tetragonal CrPd8 (space group I4/mmm), ferromagnetic (110) sheets with alternating magnetization | r2SCAN meta-GGA | magnetization M: 0.00 μB/atom
rhombohedral MnO6ScTi2 (space group R3) | MS0 | magnetization M: 0.60 μB/atom
tetragonal InMnRh2 (space group P4/mmm), under biaxial strain of +2% in the (001) plane | LAK | magnetization M: 1.18 μB/atom
tetragonal Co2FeNPt (space group P4/mmm), under biaxial strain of +1% in the (001) plane | r2SCAN-L | magnetization M: 1.25 μB/atom
rhombohedral MoO6TaV2 (space group R3), under biaxial strain of -0.8% in the (0001) plane | PBEsol+U (remark: doubtful: the cells may differ in a second way, such as a distortion that only some of them made, so their differences needn't come from the stated change) | magnetization M: 0.50 μB/atom
tetragonal Au7Fe (space group I4/mmm) | DFT (PBEsol) | magnetization M: 0.00 μB/atom
monoclinic FNa2S2V (space group C2/m), under +1.12% shear between [010] and [100] | HISS | magnetization M: 0.00 μB/atom
tetragonal CuNi5Zn2 (space group I4/mmm) | DFT (PBEsol) | magnetization M: 0.13 μB/atom
trigonal Co3Pt2 (space group P-3m1) | DFT-LDA | magnetization M: 0.00 μB/atom
Rb2TlRuF6 (space group Fm-3m) | HSE06 hybrid DFT | magnetization M: 0.10 μB/atom
Ti3Se4 (space group C2/m), +3.6% shear strain between [010] and [001] | DFT (PBEsol) | magnetization M: 0.02 μB/atom
O'3-sodium nickel dioxide (space group C2/m), under biaxial strain of +1.5% in the (001) plane | LDA+U | magnetization M: 0.25 μB/atom
EuHg (space group R-3m) | DFT (PBEsol) | magnetization M: 3.67 μB/atom
tetragonal Al4CoIr5 (space group P4/mmm), 20 GPa | DFT (PBEsol) | magnetization M: 0.27 μB/atom
monoclinic Co3CuNi3 (space group Cm) | GAM | magnetization M: 1.04 μB/atom
VZrPt2S8 (space group P3m1), at 0.5 GPa | MVS | magnetization M: 0.09 μB/atom